Computed values

TlMgSbBr6 in P312
functional: DFT (PBEsol)
average electron effective mass: 1.01 m₀